| Crystal | Space group | System | Method | Seebeck coefficient (1e+18 cm⁻³ doping, 600 K) [uV/K] | Seebeck coefficient (1e+19 cm⁻³ doping, 600 K) [uV/K] | Seebeck coefficient (1e+20 cm⁻³ doping, 600 K) [uV/K] | Seebeck coefficient (1e+21 cm⁻³ doping, 600 K) [uV/K] |
|---|---|---|---|---|---|---|---|
| monoclinic Ca(OH)2 | C2/c | valence-band holes | r²SCAN + SOC | 790 | 592 | 395 | 210 |